Calculated properties

With harmonic transition-state theory on RPBE//rev-vdW-DF2, we obtain for SiH2Cl_ads → SiH2_ads + Cl_ads on silicon-terminated TaSi2(10-12) a log10 of the forward rate constant in s⁻¹ at 200 °C of 9.1, a log10 of the forward rate constant in s⁻¹ at 300 °C of 9.7, a log10 of the forward rate constant in s⁻¹ at 400 °C of 10.2 and a log10 k_b (s⁻¹ per site, unit coverages) at 300 °C of 6.9. With harmonic transition-state theory on RPBE//rev-vdW-DF2, we obtain for the reaction Me-amd* + HI* → HMe-amd* + I* on Ni(111) (HMe-amd: N,N'-dimethylacetamidine, Me-amd: N,N'-dimethylacetamidinate) a base-10 logarithm of the per-site forward rate constant in s⁻¹ at 200 °C and unit coverages of 11.3, a base-10 logarithm of the per-site forward rate constant in s⁻¹ at 300 °C and unit coverages of 11.5, a base-10 logarithm of the per-site forward rate constant in s⁻¹ at 400 °C and unit coverages of 11.7 and a log10 k_b (s⁻¹ per site, unit coverages) at 300 °C of 2.3. Calculations on CH3CH_ads → CH2CH_ads + H_ads on silicon-terminated NiSi2(111) with harmonic transition-state theory on RPBE//rev-vdW-DF2 yield a log10 of the forward rate constant in s⁻¹ at 200 °C of 8.2, a log10 of the forward rate constant in s⁻¹ at 300 °C of 9.0, a log10 of the forward rate constant in s⁻¹ at 400 °C of 9.6 and a log10 k_b (s⁻¹ per site, unit coverages) at 300 °C of 6.0. With harmonic transition-state theory on rev-vdW-DF2, we obtain for the reaction Ti(N(CH3)2)4* + H* → Ti(N(CH3)2)3* + HN(CH3)2* on Al-terminated Al3Ti(110) (remark: this method missed its lab check on barriers; only an estimate, as no saddle converged) a base-10 logarithm of the per-site forward rate constant in s⁻¹ at 200 °C and unit coverages of 3.7, a base-10 logarithm of the per-site forward rate constant in s⁻¹ at 300 °C and unit coverages of 5.5, a base-10 logarithm of the per-site forward rate constant in s⁻¹ at 400 °C and unit coverages of 6.7 and a log10 k_b (s⁻¹ per site, unit coverages) at 300 °C of -5.0. With harmonic transition-state theory on rev-vdW-DF2, we obtain for SiBrCl2* → SiBrCl* + Cl* on the Si-terminated tetragonal MoSi2(112) surface (remark: this method missed its lab check on barriers; the saddle is mainly another motion than the bond's breaking) a log10 of the forward rate constant in s⁻¹ at 200 °C of 10.4, a log10 of the forward rate constant in s⁻¹ at 300 °C of 10.7, a log10 of the forward rate constant in s⁻¹ at 400 °C of 10.9 and a log10 k_b (s⁻¹ per site, unit coverages) at 300 °C of 7.5. Calculations on the reaction Ru(CH3CH)Cp(CO)2* → RuCp(CO)2* + CH3CH* on Ru(0001) with harmonic transition-state theory on rev-vdW-DF2 (remark: this method missed its lab check on barriers; the barrier may be too low, as DFT didn't follow the whole path) yield a log10 of the forward rate constant in s⁻¹ at 200 °C of 12.7, a log10 of the forward rate constant in s⁻¹ at 300 °C of 12.8, a log10 of the forward rate constant in s⁻¹ at 400 °C of 12.8 and a log10 k_b (s⁻¹ per site, unit coverages) at 300 °C of 3.2. With harmonic transition-state theory on RPBE//rev-vdW-DF2, we obtain for the step with initial state cyclo[C(O)CCCHCHCHCHCH]* and final state CCCHCHCHCHCHCO* on Cu (111) (remark: a lower path, on which other bonds change too, may exist) a log10 of the forward rate constant in s⁻¹ at 200 °C of -5.0, a log10 of the forward rate constant in s⁻¹ at 300 °C of -1.8, a log10 of the forward rate constant in s⁻¹ at 400 °C of 0.4 and a log10(k_−1/s⁻¹), reverse step, T = 300 °C of 2.1. Calculations on COOH_ads → CO2_ads + H_ads on silicon-terminated Mo5Si3(110) with harmonic transition-state theory on RPBE//rev-vdW-DF2 yield a log10 of the forward rate constant in s⁻¹ at 200 °C of 4.6, a log10 of the forward rate constant in s⁻¹ at 300 °C of 6.0, a log10 of the forward rate constant in s⁻¹ at 400 °C of 7.0 and a log10 k_b (s⁻¹ per site, unit coverages) at 300 °C of 3.7. With harmonic transition-state theory on rev-vdW-DF2, we obtain for CH3O(ads) → HCHO(ads) + H(ads) on NiAl(110) with mixed Al/Ni termination (remark: this method missed its lab check on barriers) a log10 of the forward rate constant in s⁻¹ at 200 °C of 0.5, a log10 of the forward rate constant in s⁻¹ at 300 °C of 2.5, a log10 of the forward rate constant in s⁻¹ at 400 °C of 4.0 and a log10 k_b (s⁻¹ per site, unit coverages) at 300 °C of 7.5. With harmonic transition-state theory on rev-vdW-DF2, we obtain for the reaction SiI2N(CH3)2* → SiIN(CH3)2* + I* on Si-terminated NbSi2(10-12) (remark: this method missed its lab check on barriers) a log10 of the forward rate constant in s⁻¹ at 200 °C of 9.9, a log10 of the forward rate constant in s⁻¹ at 300 °C of 10.4, a log10 of the forward rate constant in s⁻¹ at 400 °C of 10.7 and a log10 k_b (s⁻¹ per site, unit coverages) at 300 °C of 3.7. Calculations on the surface reaction cyclo[CH(SiI)CHCHCHCH](ads) → cyclo[CH(Si)CHCHCHCH](ads) + I(ads) on IrSi(011) (Si termination, b < a < c setting) with harmonic transition-state theory on r2SCAN+rVV10//rev-vdW-DF2 (remark: the same calculation in rev-vdW-DF2 missed its lab check on barriers) yield a log10 of the forward rate constant in s⁻¹ at 200 °C of 3.0, a log10 of the forward rate constant in s⁻¹ at 300 °C of 4.7, a log10 of the forward rate constant in s⁻¹ at 400 °C of 6.0 and a log10 k_b (s⁻¹ per site, unit coverages) at 300 °C of 7.6. With harmonic transition-state theory on optB88-vdW//rev-vdW-DF2, we obtain for the reaction CCHCHC* → CHCHC* + C* on Mo(321) (remark: the same calculation in rev-vdW-DF2 missed its lab check on barriers) a log10 of the forward rate constant in s⁻¹ at 200 °C of 4.4, a log10 of the forward rate constant in s⁻¹ at 300 °C of 5.9, a log10 of the forward rate constant in s⁻¹ at 400 °C of 7.0 and a log10 k_b (s⁻¹ per site, unit coverages) at 300 °C of 4.8.